Simulation summary

Na2AuCoO4 (space group Amm2), (010) surface, 9.0 Å film / HISS (remark: not the ground state) / magnetic moment: 0.25 Bohr magnetons per atom
MoV5 (space group P-3m1), point defect Vac_Mo[0], V-rich limit, 36-atom supercell / PET-MAD-S 1.6 (machine-learned potential) / formation energy: 2.99 eV
OsSrO3(001) surface (space group C2/m), film thickness 16.4 Å / MS-B86bl (remark: doubtful: it includes the strain energy of another functional's geometry) / specific surface energy: 0.90 J m-2
Ta3W3Mo (space group R3m), V substituting for Mo, 1 in 4 / HSEsol / density of states within about 0.4 eV of the Fermi energy: 0.545 states/eV per atom
BaSrFe2O6 (space group P4/mmm) / HSE06 / maximum site-projected spin moment: 3.728 Bohr magnetons
ordered LaSe0.5S0.5Te2 (space group Amm2) / rVV10 / mean atomic volume: 30.5 Å³/atom
SrAsH (space group R3m), point defect V_H[0], 48-atom cell, chemical potentials of the pure elements / HSE06 (remark: doubtful: it includes the strain energy of another functional's geometry) / formation energy: 0.97 eV
Mo2Y2O7 (space group Fd-3m), point defect Ca_Y, substituted fraction x = 1/8 / BEEF-vdW (remark: doubtful: it includes the strain energy of another functional's geometry) / substitutional energy: 0.91 eV
Pd6Ca2Ge3(10-10) surface (space group P-62m), film thickness 18.9 Å / PBEsol / specific surface energy: 1.06 J m-2
PbCd2STe2 (space group P3m1), (11-20) surface, 11.7 Å film / TASK / ionization potential (IP): 5.22 eV
ordered Sn0.5Ge0.5S0.5Se1.5 (space group P3m1), point defect S_Sn[0] (next to 3 S and 3 Se), 36-atom cell, chemical potentials of the pure elements / SevenNet-l3i5+D3(BJ) (machine-learned potential) / formation energy: 2.50 eV
Pd8AuIn2 (space group Immm), (010) surface, 10.6 Å film / BLYP (remark: doubtful) / electron work function: 4.58 eV
Al7Ag2La3 (space group R-3m) / r2SCAN / formation energy: -0.51 eV/atom
ordered Hf0.8Zr0.2S1.6Te0.4 (space group C2/m) / HSE06+D3 / mean layer spacing: 6.435 Å
PdAu2Sn4 (space group C2/m), (010) surface, 10.4 Å film / HSE06 (remark: doubtful: it includes the strain energy of another functional's geometry) / specific surface energy: 0.82 J m-2
RuCa2H6(111) surface (space group Fm-3m), film thickness 16.4 Å / PBEsol / ionization potential (IP): 4.02 eV
NiCo3(10-10) surface (space group P6_3/mmc), film thickness 8.5 Å / PBEsol+DMFT / largest local d moment surviving at long times in the paramagnet: 1.248 Bohr magnetons / largest unscreened (instantaneous) d-shell local moment: 1.755 Bohr magnetons / m*/m_band: 2.729
Rh2Ta(001) surface (space group Cmcm), film thickness 3.9 Å / LDA / density of states within about 0.2 eV of the Fermi energy: 0.972 states/eV per atom
W3NbS7Se (space group P3m1) / vdW-DF-cx / density of states within about 0.4 eV of the Fermi energy: 0.206 states/eV per atom
ZnTe(100) surface (space group Pmmn), film thickness 8.6 Å / HSE06 (remark: doubtful: it includes the strain energy of another functional's geometry) / specific surface energy: 0.23 J m-2; vs expt.: ZnTe (F-43m): surface energy = 0.56 J/m² ((110) face, fracture energy, fracture experiments)
ZrBi2SrO6 (space group R3), point defect V_Sr[0], simulation box of 40 atoms / r2SCAN0 / computed largest Eg near the Fermi energy: 4.197 eV / computed ε(lowest unoccupied) − ε(highest occupied): 4.197 eV
MoTa7 (space group P4/mmm), point defect W_Mo, substituted fraction x = 1/4 / PET-OMat-S (machine-learned potential) / substitutional energy: 0.13 eV
PdCo2La6(11-20) surface (space group P-31m), film thickness 13.9 Å / r2SCAN+rVV10 / specific surface energy: 0.95 J m-2
SnInAg3AuNi6 (space group P3m1) / HSE06 / formation energy: 0.13 eV/atom
PdIrSi2 (space group Pmc2_1) / MVS / density of states within about 0.2 eV of the Fermi energy: 0.179 states/eV per atom
In2La6O (space group Fm-3m) / r2SCAN / lattice constant a: 10.26 Å
ordered In0.5Ga0.375Al0.125As (space group Pm), point defect In_Ga[0] (site 1 of 3), simulation box of 32 atoms / HSE06 / computed largest Eg near the Fermi energy: 0.857 eV / computed ε(lowest unoccupied) − ε(highest occupied): 0.857 eV
ordered Cd0.25Zn0.75O (space group I-42m), point defect Sb_Cd, substituted fraction x = 1/4 / LDA / substitutional energy: 1.48 eV
ZrNbV4 (space group F-43m), Ta substituting for V, 1 in 16 / PBEsol / density of states within about 0.4 eV of the Fermi energy: 1.474 states/eV per atom
ZnY4Se3 (space group I4/mmm) / HSE06 / density of states within about 0.4 eV of the Fermi energy: 0.369 states/eV per atom
Pt7Rh2La3 (space group C2/m), point defect V_Rh[0], 36-atom cell, chemical potentials of the pure elements / r2SCAN / formation energy: 0.63 eV
FeRh2In (space group Fm-3m), (110) surface, 4.4 Å film / HSE12s (remark: doubtful: it includes the strain energy of another functional's geometry) / specific surface energy: 1.70 J m-2